Calculated properties

Compound & Case & Theory & Remark & Result \\
\hline
Mg migration along the N-terminated Cu(111)/TiN(111) coincidence interface & matched at 4:3 surface cells, rotated by 30°, TiN strained by -2.4% and -2.4% & PBEsol & the same calculation in r2SCAN missed its lab check; an idealized interface & activation energy including any defect formation (along [-101]) 1.01 eV; activation energy including any defect formation (along [1-21]) 1.01 eV; activation energy in the easiest direction minus the bulk's -0.87 eV; activation energy in the easiest direction minus the bulk's, plus the segregation energy -1.89 eV \\
bare 4H-SiC(11-20) & Si atom (in C4H12NSi; bonded to 2 C and N, and to C of the surface) of reacted SiMe3(NMe2) (split into C4H12NSi (on C and Si) and CH3 (on Si)), coverage 0.93 per nm² & PBEsol ΔSCF on r2SCAN+rVV10 geometries & not checked against measurements; other products may be lower & core-level Si 2p3/2 binding-energy shift (relative to Si bonded to N and 3 C in gaseous SiMe3(NMe2)) 0.90 eV \\
CoCp(CO)2 adsorbed on Co/Si-terminated CoSi(100) precovered with 5.1 CH3 per nm² & 1.56 nm² cell & optB88-vdW//rev-vdW-DF2 & the same calculation in rev-vdW-DF2 missed its lab check on clean surfaces & adsorption energy (negative if bound) -1.99 eV; change in adsorption energy from the clean surface (positive if weaker) 0.28 eV \\
dissociation of adsorbed SiFI3 into adsorbed SiI3 and F on Mo/Si-terminated tetragonal MoSi2(110) & - & optB88-vdW//rev-vdW-DF2 & not checked against measurements & reaction energy (each species adsorbed separately) 0.30 eV \\